Calculated properties

When orthorhombic GaAl3BAs5 (100) in No. 44 (3.9 Å film) is calculated with GGA-PBEsol, the conduction band minimum below the vacuum level is 3.96 eV. We ran GGA-PBEsol on trigonal UBi2O6 (11-20) in No. 164 (3.9 Å film) and found that its conduction band minimum below the vacuum level is 4.02 eV. When a 2D form of monoclinic Ga3TeSeS in No. 8 (1 layer) is calculated with HISS+SOC (remark: doubtful), the conduction band minimum below the vacuum level is 3.34 eV. When cubic Fr3IrF6 (110) in No. 225 (6.8 Å film) is calculated with r²SCAN (remark: doubtful: the cells may differ in a second way, such as a distortion that only some of them made, so their differences needn't come from the stated change), the conduction band minimum below the vacuum level is 1.23 eV. When trigonal BaFeO6I (11-20) in No. 149 (5.2 Å film) is calculated with r²SCAN (remark: not the ground state), the conduction band minimum below the vacuum level is 5.33 eV. When monoclinic Ga2V2O7 (110) in No. 12 (14.6 Å film) is calculated with HISS (remark: doubtful: the cells may be in different spin or electronic states, so their differences needn't come from the stated change), the conduction band minimum below the vacuum level is 4.69 eV. When monoclinic CsHSe (100) in No. 11 (9.5 Å film) is calculated with GGA-PBEsol, the conduction band minimum below the vacuum level is 1.51 eV. When a 2D form of SnSe2 is calculated with r²SCAN, the conduction band minimum below the vacuum level is 5.24 eV. We ran r²SCAN+rVV10 on the (110) surface of Pb2Ti3O8 in C2/m (5.3 Å film) and found that its conduction band minimum below the vacuum level is 2.76 eV. We ran HISS on trigonal RuTlTeO6 (11-20) in No. 149 (10.5 Å film) and found that its conduction band minimum below the vacuum level is 6.79 eV. When a 2D form of hexagonal AlB2N3 in No. 193 (3 layers) is calculated with r²SCAN+rVV10, the conduction band minimum below the vacuum level is 1.73 eV. We ran HSE on orthorhombic NaO (110) in No. 64 (4.3 Å film) and found that its conduction band minimum below the vacuum level is 0.99 eV. We ran HSE on tetragonal Cs2PtHgBr6 (100) in No. 139 (15.6 Å film) and found that its conduction band minimum below the vacuum level is 4.37 eV. When the (100) surface of Rb5Cl4I in C2/m (6.8 Å film) is calculated with GGA-PBEsol, the conduction band minimum below the vacuum level is 1.74 eV. When the (11-20) surface of KScSeTe in R3m (4.1 Å film) is calculated with r²SCAN, the conduction band minimum below the vacuum level is 2.83 eV. We ran r²SCAN on rhombohedral NaLuO2 (11-20) in No. 166 (9.9 Å film) and found that its conduction band minimum below the vacuum level is 1.47 eV. We ran r²SCAN on the (11-20) surface of Cs4BeP2 in R-3m (9.0 Å film) and found that its conduction band minimum below the vacuum level is 1.54 eV. We ran r²SCAN+D3(BJ) on rhombohedral CaHfN2 (11-20) in No. 166 (11.4 Å film) and found that its conduction band minimum below the vacuum level is 2.18 eV. When the (010) surface of SiGe in Cm (7.9 Å film, hydrogen-capped) is calculated with r²SCAN, the conduction band minimum below the vacuum level is 3.33 eV. We ran HISS on the (001) surface of AlP in P42/mnm (15.6 Å film) and found that its conduction band minimum below the vacuum level is 3.51 eV. When tetragonal double perovskite Cs2AgAuCl6 (100) (10.8 Å film) is calculated with DFT-LDA, the conduction band minimum below the vacuum level is 5.28 eV. When a sheet of PtS2 is calculated with r²SCAN, the conduction band minimum below the vacuum level is 4.60 eV. We ran SG4 on orthorhombic BaTeS3 (001) in No. 62 (5.5 Å film) and found that its conduction band minimum below the vacuum level is 2.69 eV. When thortveitite-type Sc2Ge2O7 (110) (10.3 Å film) is calculated with HSE, the conduction band minimum below the vacuum level is 2.55 eV. We ran GGA-PBEsol on the (100) surface of Ba2InO3Cl in P4/nmm (6.3 Å film) and found that its conduction band minimum below the vacuum level is 2.96 eV. When a 2D form of monoclinic Sc2STe2 in No. 8 (2 layers) is calculated with r²SCAN+D3(BJ) (remark: doubtful), the conduction band minimum below the vacuum level is 4.96 eV. When a 2D form of trigonal Sc2S3 in No. 164 (2 layers) is calculated with DFT-LDA, the conduction band minimum below the vacuum level is 5.35 eV. We ran HSE on orthorhombic YMoN3 (100) in No. 40 (5.6 Å film) and found that its conduction band minimum below the vacuum level is 2.57 eV. We ran r²SCAN on the (001) surface of CsAuTe in Pmma (21.8 Å film) and found that its conduction band minimum below the vacuum level is 2.11 eV. When the (001) surface of K2UO4 in I4/mmm (13.2 Å film) is calculated with HSE, the conduction band minimum below the vacuum level is 0.79 eV. We ran r²SCAN+D3(BJ)-ATM on orthorhombic Y3Sc2InN6 (010) in No. 65 (14.2 Å film) and found that its conduction band minimum below the vacuum level is 2.76 eV. When monoclinic AgH3NBr (010) in No. 11 (5.9 Å film) is calculated with vdW-DF2, the conduction band minimum below the vacuum level is 3.25 eV.